First-principles data

[DFT (PBEsol)] Mg2MoO5 (space group Cmcm): lowest optical phonon at the zone centre (negative if imaginary) = -146.9 cm⁻¹, mean electronic relative permittivity = 4.762, long-wavelength refractive index (mean over directions) = 2.182